First-principles data

compound & space group & case & lab value & functional & remark & theoretical band gap [eV] \\
\hline
vacancy-ordered double perovskite Cs2SnCl6 & Fm-3m & (001)-plane biaxial strain: +2.4%, cell clamped out of plane & unstrained Cs2SnCl6 (vacancy-ordered double perovskite, Fm-3m): band gap 3.9 eV & r2SCANh & - & 4.01 \\
InP3 & R-3m & - & - & r2SCAN meta-GGA & - & 0.00 \\
CoPtFe & P3m1 & - & - & GGA-PBEsol & - & 0.00 \\
BaSr2Ti3O9 & P-3m1 & - & - & HSE06 hybrid DFT & - & 3.24 \\
1T-HfSe2 & P-3m1 & - & band gap 1.1 eV & optB88-vdW & - & 0.59 \\
CdMnO2 & P3m1 & lattice parameters set to CdZnO2 values & - & DFT-LDA & - & 0.00 \\
La2Hf2O5Se2 & I4/mmm & at 4 GPa & - & GGA-PBEsol & - & 1.61 \\
Bi2FeAlO6 & C2/m & - & - & WC & - & 0.00 \\
CuAl5 & P-3m1 & uniaxial [0001] strain of -1.5% & - & DFT-LDA & - & 0.00 \\
Al2PAs & R3m & uniaxial [0001] strain of -3% & - & GW (G0W0 from PBE) & - & 1.89 \\
Cd4S2SeTe & Cm & -3% biaxial strain in the (001) plane, other dimensions held & - & HSE06@PBE & - & 1.24 \\
K4SrSe2F2 & P4/mmm & +1.2% uniaxial strain along [001] & - & PBE0@PBE & - & 2.86 \\
Ni2GeSi & Pmc2_1 & uniaxial [010] strain of -1.5% & - & r2SCAN meta-GGA & - & 0.00 \\
Pd5Ni3 & Cmm2 & - & - & GGA-PBE & - & 0.00 \\
VFeTiO5 & Cm & - & - & HSE06 hybrid DFT & - & 1.81 \\
TaNbP2 & Imm2 & - & - & HSE03 & doubtful: the step to a band edge, which was taken from another method's bands, may not hold here & 0.00 \\
AlB3N4 & C2/m & - & - & DFT-LDA & - & 1.94 \\
HfZrSi2O8 & Cm & - & - & HSEsol & - & 5.80 \\
KNaTa2O6 & P4/mmm & biaxially strained by -2.4% in the (110) plane & - & PBE0@PBE & - & 4.60 \\
ZrSiO4 & F-43m & - & ZrSiO4 (body-centred tetragonal, I41/amd): band gap 6.5 eV (approximate experimental value) & B3LYP & - & 6.67 \\
ReAg & Cmmm & - & - & RPBE & - & 0.00 \\
GeBi2Sb2Te7 & P3m1 & biaxially strained by +1% in the (0001) plane & - & DFT-LDA & - & 0.18 \\
V6GeSi & Pm-3 & - & - & GGA-PBE & - & 0.00 \\
BeCo2O3 & Imm2 & biaxially strained by -2% in the (001) plane & - & GGA-PBE & - & 0.21 \\